| Formula | Symmetry | Method | Splitting of the top two valence bands [eV] |
|---|---|---|---|
| BaCaCdSb2 | Cmc21 | r2SCAN+rVV10 | 0.02 |